crystal	theory	remark	result
single adatom of Rh at a step of type A (square microfacet) on Cu(111)	transition-state theory on RPBE with r2SCAN+rVV10's prefactor	the same calculation in r2SCAN+rVV10 missed its lab check on barriers; the adatom is metastable, as it's lower once it enters or rearranges the surface; the prefactor is assumed, and may be tenfold off	kex,down per path (T = 25 °C) 5.2e+10 s⁻¹
single adatom of Ta at a step of type A (square microfacet) on Ru(0001)	transition-state theory on r2SCAN+rVV10 with PBEsol's prefactor	this method missed its lab check on barriers; the slab's magnetism may be an artefact; the prefactor is assumed, and may be tenfold off	kex,down per path (T = 25 °C) 6.2e+07 s⁻¹; kex,down per path (T = 100 °C) 5e+08 s⁻¹; kex,down per path (T = 250 °C) 5.5e+09 s⁻¹; kex,down per path (T = 400 °C) 2.1e+10 s⁻¹
a single Ir adatom at a close-packed step of fcc Co(100)	transition-state theory on RPBE	the same calculation in r2SCAN+rVV10 missed its lab check on barriers; the adatom is metastable, as it's lower once it enters or rearranges the surface; the prefactor is assumed, and may be tenfold off	kex,down per path (T = 25 °C) 0.13 s⁻¹; kex,down per path (T = 100 °C) 59 s⁻¹; kex,down per path (T = 250 °C) 64000 s⁻¹; kex,down per path (T = 400 °C) 3.1e+06 s⁻¹
lone rhodium adatom at a B step on Rh(111) whose edge has indium in every second site	transition-state theory on PBEsol	the same calculation in r2SCAN+rVV10 missed its lab check on barriers; the adatom is metastable, as it's lower once it enters or rearranges the surface; the added element's arrangement is assumed; the prefactor is assumed, and may be tenfold off	kex,down per path (T = 25 °C) 1.9e+08 s⁻¹; kex,down per path (T = 100 °C) 1.2e+09 s⁻¹; kex,down per path (T = 250 °C) 1.1e+10 s⁻¹; kex,down per path (T = 400 °C) 3.5e+10 s⁻¹
Al adatom at a close-packed Mo(110) step	transition-state theory on RPBE with r2SCAN+rVV10's prefactor	the same calculation in r2SCAN+rVV10 missed its lab check on barriers; the prefactor is assumed, and may be tenfold off	kex,down per path (T = 25 °C) 6.3e-05 s⁻¹; kex,down per path (T = 100 °C) 0.15 s⁻¹; kex,down per path (T = 250 °C) 1100 s⁻¹; kex,down per path (T = 400 °C) 150000 s⁻¹
single Cu atom adsorbed at the B step edge (triangular microfacet) of Al(111)	transition-state theory on RPBE with r2SCAN+rVV10's prefactor	the same calculation in r2SCAN+rVV10 missed its lab check on barriers; the prefactor is assumed, and may be tenfold off; only a scale, as the barrier is under 3 kT	kex,down per path (T = 25 °C) 8.9e+11 s⁻¹; kex,down per path (T = 100 °C) 1.1e+12 s⁻¹; kex,down per path (T = 250 °C) 1.4e+12 s⁻¹; kex,down per path (T = 400 °C) 1.7e+12 s⁻¹
single adatom of Ru at a step of type A (square microfacet) on Ni(111)	transition-state theory on RPBE	the same calculation in r2SCAN+rVV10 missed its lab check on barriers; the prefactor is assumed, and may be tenfold off; only a scale, as the barrier is under 3 kT	kex,down per path (T = 250 °C) 1.6e+11 s⁻¹; kex,down per path (T = 400 °C) 2.8e+11 s⁻¹
Ir monomer at a B step, the kind with triangular microfacets, on Ir(111)	transition-state theory on RPBE with r2SCAN+rVV10's prefactor	the same calculation in r2SCAN+rVV10 missed its lab check on barriers; the prefactor is assumed, and may be tenfold off	kex,down per path (T = 25 °C) 49 s⁻¹; kex,down per path (T = 100 °C) 6800 s⁻¹; kex,down per path (T = 250 °C) 1.9e+06 s⁻¹; kex,down per path (T = 400 °C) 4.3e+07 s⁻¹
Ru adatom at a close-packed Ta(110) step	transition-state theory on RPBE with PBEsol's prefactor	the same calculation in r2SCAN+rVV10 missed its lab check on barriers; the prefactor is assumed, and may be tenfold off	kex,down per path (T = 25 °C) 0.012 s⁻¹; kex,down per path (T = 100 °C) 8.5 s⁻¹; kex,down per path (T = 250 °C) 14000 s⁻¹; kex,down per path (T = 400 °C) 890000 s⁻¹